[r²SCAN+D3(BJ)-ATM] RbMgIrCl6 [P312], neutral rubidium self-interstitial, 27-atom cell, μ_i = μ_i(pure element): formation energy = -0.90 eV